Within r2SCAN, cubic In3S4 in Fd-3m is found to have a mass density of 4.65 g cm⁻³, an energy relative to competing phases of 74 meV atom⁻¹, a cohesive energy per atom of 3.39 eV/atom and a Fermi-level density of states of 0.32 per eV per atom.
GdNi2O4 in Fd-3m was studied in r²SCAN+U, where its mass density equals 6.77 g cm⁻³, its energy relative to competing phases equals 192 meV atom⁻¹ and its Fermi-level density of states equals 0.52 per eV per atom.
Within r2SCAN, tetragonal PaAs2 in P4/nmm is found to have a mass density of 9.65 g cm⁻³, an energy relative to competing phases of -143 meV atom⁻¹, a cohesive energy per atom of 5.10 eV/atom and a Fermi-level density of states of 0.61 per eV per atom.
tetragonal PrCoBN in P4/nmm was studied in r2SCAN, where its mass density equals 7.49 g cm⁻³, its energy relative to competing phases equals 6 meV atom⁻¹ and its Fermi-level density of states equals 0.25 per eV per atom.
monoclinic Sc3Te2Se2 in C2/m was studied in r2SCAN, where its mass density equals 5.05 g cm⁻³, its energy relative to competing phases equals 44 meV atom⁻¹, its cohesive energy per atom equals 4.76 eV/atom and its Fermi-level density of states equals 0.43 per eV per atom.
Within r²SCAN+rVV10, tetragonal MgCd2ZnSe4 in I-4 is found to have a mass density of 5.00 g cm⁻³, an energy relative to competing phases of 11 meV atom⁻¹ and a cohesive energy per atom of 3.04 eV/atom.
rhombohedral ordered ZnTe0.25S0.75 in R3m was studied in r2SCAN, where its mass density equals 4.65 g cm⁻³, its energy relative to competing phases equals 64 meV atom⁻¹ and its cohesive energy per atom equals 2.94 eV/atom.
Within r2SCAN, cubic Zr3InN in Pm-3m is found to have a mass density of 7.29 g cm⁻³, an energy relative to competing phases of 98 meV atom⁻¹, a cohesive energy per atom of 5.81 eV/atom and a Fermi-level density of states of 0.81 per eV per atom.
Within r²SCAN+rVV10, cubic Th4GeAs3 in Pm-3m is found to have a mass density of 9.36 g cm⁻³, an energy relative to competing phases of -3 meV atom⁻¹, a cohesive energy per atom of 6.25 eV/atom and a Fermi-level density of states of 0.50 per eV per atom.
monoclinic Cs2GeSe3 in C2/m was studied in r²SCAN+rVV10, where its mass density equals 4.30 g cm⁻³, its energy relative to competing phases equals -33 meV atom⁻¹ and its cohesive energy per atom equals 3.35 eV/atom. Experimentally, Cs2GeSe3 (monoclinic) has a density of 4.232 g/cm³ (single crystal, calculated from X-ray cell).
Within r2SCAN, orthorhombic CaAgGa in Pnma is found to have a mass density of 5.51 g cm⁻³, an energy relative to competing phases of 37 meV atom⁻¹, a cohesive energy per atom of 3.03 eV/atom and a Fermi-level density of states of 0.44 per eV per atom.
monoclinic ZnBe2Te3 in Cc was studied in r2SCAN, where its mass density equals 5.26 g cm⁻³, its energy relative to competing phases equals 9 meV atom⁻¹ and its cohesive energy per atom equals 3.13 eV/atom.
1T'-TaTe2 in C2/m was studied in r²SCAN+D4, where its mass density equals 8.92 g cm⁻³, its energy relative to competing phases equals -41 meV atom⁻¹ and its Fermi-level density of states equals 0.35 per eV per atom. Experiment gives it a density of 9.4 g/cm³ (monoclinic, 298 K).
Within r2SCAN, hexagonal CaLaPt2P2 in P-6m2 is found to have a mass density of 8.51 g cm⁻³, an energy relative to competing phases of 8 meV atom⁻¹, a cohesive energy per atom of 5.44 eV/atom and a Fermi-level density of states of 0.27 per eV per atom.
PbLa2O2 in I4/mmm was studied in r²SCAN+rVV10, where its mass density equals 7.18 g cm⁻³, its energy relative to competing phases equals -37 meV atom⁻¹, its cohesive energy per atom equals 6.24 eV/atom and its Fermi-level density of states equals 0.31 per eV per atom.
tetragonal Ag3GeTe4 in I-42m was studied in r²SCAN+rVV10, where its mass density equals 6.17 g cm⁻³, its energy relative to competing phases equals 26 meV atom⁻¹, its cohesive energy per atom equals 2.99 eV/atom and its Fermi-level density of states equals 0.59 per eV per atom.
NaCl-type HfC was studied in r2SCAN, where its mass density equals 12.66 g cm⁻³, its cohesive energy per atom equals 8.07 eV/atom and its Fermi-level density of states equals 0.115 per eV per atom. When it is measured, the density is 12.7 g/cm³ (cubic) and the cohesive energy is 1510 kJ/mol, or 7.825 eV per atom (B1).
Within r²SCAN+U, GaAl3O6 in R3 is found to have a mass density of 4.67 g cm⁻³ and an energy relative to competing phases of 10 meV atom⁻¹.
tetragonal Mg2HgF6 in P42/mnm was studied in r2SCAN, where its mass density equals 5.30 g cm⁻³, its energy relative to competing phases equals 46 meV atom⁻¹ and its cohesive energy per atom equals 4.07 eV/atom.
Within r²SCAN+rVV10, rhombohedral Y2GeAs in R-3m is found to have a mass density of 5.46 g cm⁻³, an energy relative to competing phases of 119 meV atom⁻¹, a cohesive energy per atom of 5.25 eV/atom and a Fermi-level density of states of 0.47 per eV per atom.
Within r2SCAN, orthorhombic CoCrO4 in Cmcm is found to have a mass density of 4.17 g cm⁻³, an energy relative to competing phases of 18 meV atom⁻¹ and a cohesive energy per atom of 4.91 eV/atom. In experiments on CoCrO4 (phase not stated), the density is 4 g/cm³ (298 K).
Within r2SCAN, orthorhombic Pr3Rh2Sn7 in Cmmm is found to have a mass density of 8.00 g cm⁻³, an energy relative to competing phases of 8 meV atom⁻¹ and a Fermi-level density of states of 0.48 per eV per atom.
hexagonal Fe3InSn2 in P6/mmm was studied in r2SCAN, where its mass density equals 7.94 g cm⁻³, its energy relative to competing phases equals 50 meV atom⁻¹, its cohesive energy per atom equals 3.77 eV/atom and its Fermi-level density of states equals 0.40 per eV per atom.
Within r2SCAN, orthorhombic ThRh5P2 in Immm is found to have a mass density of 10.80 g cm⁻³, an energy relative to competing phases of 20 meV atom⁻¹, a cohesive energy per atom of 5.97 eV/atom and a Fermi-level density of states of 0.41 per eV per atom.